Simulation summary

When ordered InSb0.25As0.75 [#215] is calculated with r2SCAN+rVV10, the real part of the dielectric constant at a wavelength of 633 nm is 15 and the ε2 at 633 nm is 11.